DFT results

Be2Sn2PAs3 (C2)
functional: r²SCAN+rVV10
calculated energy gap: 0.97 eV

NbIr (Pmma), (001) surface, 4.8 Å film
functional: hybrid DFT (HSE06)
calculated energy gap: 0.00 eV
experiment: bulk NbIr (phase not stated): band gap 0 eV (a metal, no gap)